DFT results

Crystal; Symmetry; Case; Functional; Result; experiment
Fe4CoPd3B4; Amm2; -; PBEsol+DMFT; theoretical band gap 0.00 eV; -
MnCd2; #123; cell parameters taken from MnAl2; PBEsol; bulk modulus 230 GPa; -
RuOCl2; #71; -; HSE06+D3(BJ); volume 17.9 Å³/atom; -
TaTiPt2; #123; -; PET-OMat-S (machine-learned potential); "elastic constant C11 337.6 GPa; elastic constant C12 125.2 GPa; elastic constant C13 112.9 GPa; elastic constant C33 458.0 GPa; elastic constant C44 51.96 GPa"; -
Al4CO4; #36; -; G0W0+BSE; refractive index at 589 nm with excitons 1.853; Al4CO4 (orthorhombic): refractive index = 2.01 (at 589 nm, greatest principal value)
Sr3AsClBr2; #123; -1% equibiaxial strain in (001); LDA; theoretical smallest direct gap 1.342 eV; -
PbCO3; #59; -; r2SCAN+rVV10; "lattice constant a 5.074 Å; lattice constant b 5.236 Å; lattice constant c 4.533 Å; density 7.368 g/cm³; mean distance to the nearest neighbour 1.560 Å; shortest distance from C to its first shell of neighbours 1.289 Å"; PbCO3 (cerussite, Pnma): density = 6.6 g/cm³ (298 K)
B8 BeSe; -; under 6 GPa pressure; HISS; volume 13.8 Å³/atom; -
Ti3SiC4; #187; -; rev-vdW-DF2; formation energy 0.19 eV/atom; -
LaGaN2; #152; -; HSE06; theoretical band gap 3.77 eV; -
AlB2-type TaB2; -; ε_[0001] = -1.5%, uniaxial; WC; theoretical band gap 0.00 eV; unstrained TaB2 (P6/mmm): band gap = 0 eV (metallic, no gap)
BeCd3S2Se2; R3m; -; PBEsol; bulk modulus 60 GPa; -
WMn2Ge; #123; +2.25% equibiaxial strain in (001); PBEsol; "reflectance at 589 nm 61.20 %; refractive index at 193 nm 1.511; extinction coefficient at 193 nm 2.852"; -
GeSb6S10; R-3m; +3% biaxial strain in the (0001) plane; HSE06; theoretical band gap 0.61 eV; -
MnFe2Ni8; C2/m; -; PBEsol+DMFT; "largest lasting moment of a d shell in the paramagnet 3.355 μB; largest instantaneous moment of a d shell 3.554 μB"; -
Mn2RuSn; F-43m; spins parallel; PBEsol; "density of states within about 0.4 eV of the Fermi level 1.267 states/eV per atom; spin polarisation near the Fermi level -9.15 %; largest spin moment on one atom 3.102 μB"; -